When Co1 Cu1 Er1 [Imma] is calculated with DFT (PBEsol), the energy of formation is -0.19 eV per atom.

We ran r2SCAN meta-GGA on ZrAuCuIn [F-43m] and found that its energy of formation is -0.38 eV per atom.

We ran DFT (PBEsol) on ordered In0.2Ga0.4Al0.4As [I-4m2] and found that its energy of formation is -0.32 eV per atom.

We ran vdW-DF-cx on La1 O8 Y3 [Cm] (remark: doubtful: it includes the strain energy of another functional's geometry) and found that its energy of formation is -3.14 eV per atom.

When HfZrTa2Ge2 [I4mm] is calculated with mBEEF, the energy of formation is -0.65 eV per atom.

When AgIn2PSe2 [I-4m2] is calculated with optPBE-vdW, the energy of formation is -0.33 eV per atom.

When Hf3 Mg1 O4 [Pm-3m] is calculated with SCAN, the energy of formation is -2.24 eV per atom.

When Bi1 Ca1 O6 Sb1 Ti1 [R3] is calculated with MS1, the energy of formation is -2.17 eV per atom.

We ran MACE-MPA-0 (machine-learned potential) on Pb2 Sn1 Te4 Zn1 [R-3m] and found that its energy of formation is -0.32 eV per atom.

When Cu1 P1 Se1 [Pmn21] is calculated with r2SCAN meta-GGA, the energy of formation is -0.03 eV per atom.

We ran DFT (PBEsol) on TiHfN2 [R-3m] and found that its energy of formation is -1.87 eV per atom.

When Bi1 In1 Na2 Te4 [P2/m] is calculated with r2SCAN meta-GGA, the energy of formation is -0.67 eV per atom.

We ran PET-OMat-S (machine-learned potential) on Co1 Mn2 Zn1 [P4mm] and found that its energy of formation is 0.03 eV per atom.

When Au2 Rh1 Sc1 [P4/mmm] is calculated with PET-MAD-S 1.6 (machine-learned potential), the energy of formation is -0.68 eV per atom.

In the lab, Cr3Si (Pm-3n) shows a formation enthalpy of -30 kcal/mol (298 K). When Cr3Si [Fm-3m] is calculated with optB88-vdW (remark: doubtful), the energy of formation is -0.09 eV per atom.

We ran vdW-DF3-opt2 on La1 P2 Pd2 Sr1 [P-3m1] and found that its energy of formation is -1.20 eV per atom.

We ran vdW-DF3-opt2 on Pb2HgSnTe4 [P4mm] and found that its energy of formation is -0.26 eV per atom.

We ran r2SCAN meta-GGA on elpasolite CLLC and found that its energy of formation is -2.46 eV per atom.

When Al1 C2 Li1 O6 [R-3] is calculated with r2SCAN meta-GGA, the energy of formation is -2.14 eV per atom.

When Bi2 Ca1 O4 [C2/m] is calculated with DFT-LDA, the energy of formation is -1.82 eV per atom.

When Hf1 N3 Nb1 V1 [P312] is calculated with r2SCAN meta-GGA, the energy of formation is -1.27 eV per atom.

When ordered Hf0.5Zr0.5W2 [F-43m] is calculated with r2SCAN meta-GGA, the energy of formation is -0.15 eV per atom.

When Al1 Au1 S1 Se1 [P-1] is calculated with rMS-RPBEl, the energy of formation is -0.53 eV per atom.

We ran r2SCAN meta-GGA on Al1 Mg3 Pd4 [I4/mmm] and found that its energy of formation is -0.78 eV per atom.

We ran HSE06 hybrid DFT on Ag3 Ge1 In2 [P6/mmm] and found that its energy of formation is 0.17 eV per atom.

When Ca1 Cu2 Ge1 S2 Te2 [Fmm2] is calculated with DFT (PBEsol), the energy of formation is -0.57 eV per atom.

When CaCu2SiP [I4mm] is calculated with optB88-vdW, the energy of formation is -0.56 eV per atom.

We ran r2SCAN+D3(BJ)-ATM on stannite Ag2ZnSiSe4 and found that its energy of formation is -0.42 eV per atom.

When ordered SrSe0.5Te0.5 [R-3m] is calculated with MACE-MPA-0+D3(BJ) (machine-learned potential), the energy of formation is -1.95 eV per atom.

When As2 Mg1 S6 [C2/m] is calculated with r2SCAN meta-GGA (remark: doubtful: it relaxed to a cell whose proportions differ from the given one's by over 8%), the energy of formation is -0.27 eV per atom.

When Na1 P1 Sn1 [R3m] is calculated with DFT (PBEsol), the energy of formation is -0.29 eV per atom.

We ran r2SCAN meta-GGA on Mg2Hg3Zn3Se8 [P3m1] and found that its energy of formation is -0.75 eV per atom.